The reaction Si-Si + HF → Si-F + H-Si of one molecule with one Si-Si bond in hydrogenated amorphous silicon carbide (SiC:H) with 42% H (modelled as Si40C44H60) (at one 2.49 Å bond picked for a low product, with the attacked Si bonded to 1 H, 2 C and 1 Si, and the leaving Si to 3 C and 1 Si at angles of 98°, 107° and 135° to the bond) was studied in transition-state theory on r2SCAN+rVV10 (remark: not checked against measurements; the glass is a bond-switching model; no tunnelling or back reaction), where its pre-exponential factor including the ZPE term at 900 °C (log10 of the value in s⁻¹) equals 12.3.
Within ωB97M-V//ωB97X-D3(BJ), gaseous HfCp2(OMe) (name: bis(cyclopentadienyl)(methoxo)hafnium) is found to have a Hf 5d component of the MO emptied upon vertical ionization of 68 %, a Hf 6s component of the MO emptied upon vertical ionization of 16 %, a C 2p component of the MO emptied upon vertical ionization of 11 % and a r_rms (ionized orbital, vertical ionization) of 1.8 Å.
Within HSE06 hybrid DFT, a Vac_{Si} center in diamond cubic Si [#227] (total spin moment of 0 μB in the +2 charge state and 1 μB in the +1 charge state) (remark: may be wrong, to judge by measurements) is found to have a mass-weighted displacement ΔQ between charge states +2 and +1 of 1.92 amu^½ Å and a max. atomic displacement, +2/+1 of 0.16 Å.
Within LAK on r2SCAN geometries, an In atom (bonded to 6 O; 3.92 Å from the defect) at an O vacancy holding one H (charge -1; as H on metal; the missing O was bonded to 1 In and 3 Zn; nearest metals Zn at 1.6 Å, Zn at 1.8 Å, In at 2.0 Å, Zn at 2.1 Å and Zn at 3.5 Å) in amorphous In-Ga-Zn oxide (In:Ga:Zn = 1:1:4) (remark: such values missed their lab check, which had only other elements; a learned potential made the glass; it may ionize in a larger cell; metals trap two of the electrons, and in HSE06 such forms are almost never as stable as charge +1) is found to have a ¹¹⁵In NMR quadrupolar coupling parameter C_Q of 90 MHz.
Within HSE06 ΔSCF on r2SCAN geometries, a Re_{Ge} center in diamond-cubic Ge [#227] (at the measured lattice, charge -1, atom: Ge with 1 Re at 2.39 Å and 3 Ge at 2.46 Å, 2.4 Å from the defect) (remark: such values missed their lab check; one k-point can split like atoms by about 0.3 eV) is found to have a ΔEB(Ge 2p) relative to the perfect crystal of -0.75 eV.
an isolated pair of neutral Sc and Ti atoms (lowest electronic state found, spin-unrestricted) was studied in scalar-relativistic r2SCAN, where its ⟨S^2⟩ at 1.1 Å separation equals 3.76, its ⟨S^2⟩ at 1.2 Å separation equals 3.76, its ⟨S^2⟩ at 1.3 Å separation equals 0.76, its ⟨S^2⟩ at 1.4 Å separation equals 0.77, its ⟨S^2⟩ at 1.5 Å separation equals 0.77 and its ⟨S^2⟩ at 1.6 Å separation equals 0.77.
An N atom (bonded to 2 C and Zr) of intact adsorbed Zr(NMe2)4 on bare TiN(100) (coverage 0.86 per nm²) was studied in r2SCAN ΔSCF on r2SCAN+rVV10 geometries (remark: its lab check passed, but had no case like this; the hole is probably overscreened in this small cell; a charge-transfer final state, so the main line may lie higher), where its Fermi-referenced N 1s XPS binding energy calibrated to a single measured peak equals 398.69 eV, its N 1s binding energy shift relative to the substrate peak equals 1.47 eV and its final-state contribution to the N 1s core-level shift relative to the substrate peak equals 1.51 eV.
Within HSE06 hybrid DFT, a single O₂ molecule in an interstitial position in amorphous 5:1 In-Zn oxide (at a site beside a void where it rests at charge 0 as a triplet O2 molecule, with O bonded to In at 2.65 Å, and O bonded to In at 2.54 Å, Fermi level at the conduction band minimum, against O2 gas) (remark: a learned potential made the glass; not checked against measurements, and a related check on crystals missed; without dispersion; one site in one model) is found to have a ΔEf (charge 0) of 1.10 eV, a ΔEf (charge -1) of 0.35 eV and a ΔEf (charge -2) of 0.69 eV.
The As_{N}–Vac_{N} pair in α-GaN (lowest-energy configuration for each charge state) was studied in HSE06 hybrid DFT (remark: not checked against measurements), where its formation energy change ΔE_form at the VBM for defect charge -1 and a -1.5% hydrostatic change in cell volume equals 289 meV, its formation energy change ΔE_form at the VBM for defect charge -1 and a +1.5% hydrostatic change in cell volume equals -293 meV, its change in defect formation energy at -2% biaxial strain in the (001) plane for charge state -1, with the Fermi level at the VBM equals 338 meV, its change in defect formation energy at +2% biaxial strain in the (001) plane for charge state -1, with the Fermi level at the VBM equals -593 meV, its change in defect formation energy at -1% strain under uniaxial stress along [100] for charge state -1, most favorable orientation, Fermi level at the VBM equals -76 meV and its change in defect formation energy at +1% strain under uniaxial stress along [100] for charge state -1, most favorable orientation, Fermi level at the VBM equals -160 meV.
An O atom (bonded to 2 In and 1 Ga at 1.86 to 2.21 Å) in InGaZnO₄ in the amorphous state (quenched, defect-free, sample ID 5) was studied in r2SCAN meta-GGA (remark: such values missed their lab check; a learned potential made the glass), where its ¹⁷O C_Q equals 4.39 MHz and its quadrupole asymmetry parameter η equals 0.54.
the gas-phase ion-pair formation e⁻ + VO(OMe)3 → VO(OMe)2⁻ + OCH3⁺ (rearranged) + e⁻ was studied in ωB97M-V//ωB97X-D3(BJ) (remark: not checked against measurements; far from the other functionals), where its thermochemical threshold at 0 K equals 9.30 eV.
Within HSE06 hybrid DFT, oxygen-vacancy–nitrogen complex near the interface of an amorphous Al₂O₃ film on amorphous InGaZn₄O₇ (distance from interface 1 into the amorphous InGaZn₄O₇: 1.0 Å) (remark: one site in one model; a lower structure may be missing; includes a wider rearrangement of the stack; not checked against measurements) is found to have a binding energy Eb referenced to an isolated N atom, positive for a bound state, with the defect charge unchanged at +2 of 2.45 eV, a binding energy of N relative to a free N atom (positive if bound), Fermi level at the VBM of amorphous InGaZn₄O₇ of 3.39 eV and a binding energy of N relative to a free N atom (positive if bound), Fermi level at midgap of amorphous InGaZn₄O₇ of 2.45 eV.
Within PBE0-D3(BJ)//ωB97X-D3(BJ), the FeCl₂ + CO dissociation channel of the isolated FeCl₂(CO) molecule (remark: not checked against measurements) is found to have a bond strength (BDE, 0 K) of 0.57 eV.
Within transition-state theory on rev-vdW-DF2//r2SCAN+rVV10, benzenethiol adsorbed on bare W(110) surface (1.13 nm² supercell) (remark: this method missed its lab check on desorption) is found to have an Arrhenius activation energy of molecular desorption at 250 °C of 3.39 eV, a log10(k_des/s⁻¹) for molecular desorption at 150 °C of -20.3, a log10(k_des/s⁻¹) for molecular desorption at 250 °C of -12.6, a log10(k_des/s⁻¹) for molecular desorption at 350 °C of -7.3 and a log10(k_des/s⁻¹) for molecular desorption at 450 °C of -3.6.
Within r2SCAN+rVV10, the reaction Si (adatom) + Al (top layer) → Si (top layer) + Al (adatom) (incorporation of an adatom) on clean AlN (11-20) (1.07 nm² surface cell) (remark: not checked against measurements; includes a rearrangement of the surface) is found to have an incorporation energy (negative if favorable) of -0.43 eV.
Within RPBE//r2SCAN+rVV10, the reaction 1/2 O2(g) → O(surface) on NiAl (110) surface, bare before adsorption, with 1.1 × 10¹⁴ O atoms/cm² adsorbed (0.92 nm² surface cell) (remark: r2SCAN+rVV10 missed its lab check) is found to have an average reaction energy from zero to this coverage of -2.67 eV.
Within rev-vdW-DF2, a stack of α-In2Se3-type Ga2Se3 (fourfold side up), α-In2Se3-type Ga2Se3 (fourfold side down) and α-In2Se3-type Ga2Se3 (fourfold side down) (bottom to top) in AcBbA BcCaB CaAbC stacking (sites lettered from the bottom, anions in capitals) (remark: not checked against measurements; rough, as the gap is nearly or fully closed) is found to have a per-interface interlayer cohesive energy of 16.61 meV/Å^2, an electrostatic potential of the top vacuum region relative to the bottom one of -708.9 mV and an out-of-plane polarization P_2D (positive upward) of -6.277 pC/m.
the gas-phase reaction Sb(NEtMe)3 → Sb(NHMe)(NEtMe)2 + C2H4 was studied in CCSD(T)//PBE0-D3(BJ) (remark: not checked against measurements), where its ΔH‡ (298 K), one step equals 257.4 kJ mol⁻¹.
Within optB88-vdW//rev-vdW-DF2, SiI3CH3 adsorbed on Si-terminated hexagonal MoSi2(10-11) (remark: the same calculation in rev-vdW-DF2 missed its lab check) is found to have an adsorption energy (negative values indicate binding) of -0.83 eV and a formation energy referenced to gas-phase CH₄, SiH₄, HI and H₂ of -2.84 eV.
Within r2SCAN meta-GGA, Pca2₁ ZrO₂ with Al on 6.25% and Ta on 6.25% of the cation sites (σ = 0, Zr₂₈Al₂Ta₂O₆₄ SQS (one configuration), homogeneous P reversal through Pbcm, O anions traversing the metal planes) (remark: the same calculation in r2SCAN+rVV10 missed its lab check; real films switch at far lower fields) is found to have an intrinsic coercive field from the maximum slope of the switching path, forward of 14.8 MV/cm and a backward intrinsic coercive field (maximum-slope estimate from the switching path) of 16.1 MV/cm.
Within harmonic transition-state theory on optB88-vdW//rev-vdW-DF2, NH₃* dissociation to NH₂* + H* on O/Ru(0001) with 11.8 O atoms/nm² (surface cell area 1.02 nm²) (remark: the same calculation in rev-vdW-DF2 missed its lab check on clean surfaces' barriers) is found to have a log₁₀ of the forward rate constant kf (s⁻¹) at 200 °C of -5.6, a log₁₀ of the forward rate constant kf (s⁻¹) at 300 °C of -2.3, a log₁₀ of the forward rate constant kf (s⁻¹) at 400 °C of 0.1 and a log10(k_rev/s⁻¹) at 300 °C, per site at unit coverages of 9.6.
the elementary step SiHBr₂* + * → SiHBr* + Br* on tetragonal WSi₂(112) with Si termination was studied in harmonic transition-state theory on r2SCAN+rVV10//rev-vdW-DF2 (remark: the same calculation in rev-vdW-DF2 missed its lab check on barriers; the surface itself rearranges; no saddle, as the path falls straight to the products), where its log10(k_rev/s⁻¹) at 300 °C, per site at unit coverages equals 7.8.
Within HSE06 + transition-state theory with a kT/h prefactor, an O vacancy near the interface of HfO2/SiO2 on Si(001) (model 2) (0.8 Å into the amorphous SiO2 from interface 1, the upper (001) face of Si against SiO2, total charge 0, reaction: Si-Si + H2O → Si-OH + H-Si) (remark: one path at one site in one model; not checked against measurements) is found to have a log₁₀ of the forward reaction rate (s⁻¹) including zero-point energy at 125 °C of 0.3, a log₁₀ of the forward reaction rate (s⁻¹) including zero-point energy at 400 °C of 5.7, a log10(k_rev/s⁻¹) with zero-point energy correction at 125 °C of -22.3 and a log10(k_rev/s⁻¹) with zero-point energy correction at 400 °C of -7.7.
Within RPBE//r2SCAN+rVV10, the etch step *TaCl4 + *Cl → TaCl5(g) (the Ta is an adatom, and takes Cl from the terrace) on (110) surface of tantalum carrying 0.8 Cl per nm² on the terrace (1.23 nm² surface cell) (remark: not checked against measurements; its electronic state is in doubt) is found to have an energy cost of releasing the gaseous product from its lowest adsorbed form found of 2.51 eV.
N-doped amorphous In-Zn-O (one N_O, In:Zn = 2:1) (at an O site originally bonded to Zn at 1.87 Å, In at 2.04 Å, Zn at 2.05 Å, Fermi level at the conduction band minimum, against ½N2 and ½O2) was studied in r2SCAN meta-GGA (remark: a learned potential made the glass; not checked against measurements, and a related check on crystals missed; one site in one model; in a larger cell the conduction band may take its electrons), where its ΔEf (charge +1) equals 4.66 eV and its ΔEf (charge -1) equals 4.56 eV.
Within r2SCAN+rVV10, MoOCl₄/a-SiO₂ with 4.1 surface Si-CH₃ groups per nm² (molecular adsorbate, areal density 0.69 nm⁻²) (remark: not checked against measurements; one small patch, and a learned potential made the glass) is found to have an E_ads (negative for stable adsorption) of -0.54 eV.
Within ωB97M-V without VV10//ωB97X-D3(BJ), gaseous Ir(NMe2)2 (name: bis(dimethylamido)iridium) (remark: not checked against measurements) is found to have an isotropic static electronic polarizability of 19.1 Å^3.
Within PBE0-D3(BJ)//ωB97X-D3(BJ), the dissociation of an isolated RuH(CO) molecule into Ru(CO) and H⁻ upon capture of a free electron (remark: not checked against measurements) is found to have a thermochemical threshold at 0 K of 2.13 eV.
Within B2GP-PLYP-D3(BJ)//ωB97X-D3(BJ), the gas-phase dissociation MoF5(SH) → MoF5 + SH (remark: not checked against measurements) is found to have a bond strength (BDE, 0 K) of 1.47 eV.
The reaction 1/2 O2(g) → O(surface) on clean Al(100) surface after uptake of 25.1 O atoms/nm² (1.27 nm² surface cell) was studied in r2SCAN+rVV10 (remark: this method missed its lab check; a rebuilt layer, which a real surface needn't reach), where its average reaction energy from zero to this coverage equals -5.24 eV and its avg. reaction energy, initial coverage 18.9 nm⁻², final coverage as stated equals -5.49 eV.
Within ωB97M-V//ωB97X-D3(BJ), the gas-phase unimolecular decomposition of the Ir(O)H₂ cation to IrH₂ + O⁺ (remark: not checked against measurements) is found to have an energy of dissociation at 0 K of 9.04 eV.
Within binary-encounter-Bethe (BEB) theory on Hartree-Fock orbitals with an ωB97M-V threshold, gaseous FeCl(CO)2 (name: dicarbonylchloroiron) (remark: not checked against measurements; Hartree-Fock's electronic state may differ from DFT's; a ground state's spin is unsure) is found to have a total electron-impact ionization cross section at 70 eV of 10.7 Å², a total electron-impact ionization cross section at 100 eV of 10.9 Å², a total electron-impact ionization cross section at 200 eV of 9.27 Å², a total electron-impact ionization cross section at 500 eV of 5.85 Å² and a total electron-impact ionization cross section at 1000 eV of 3.67 Å².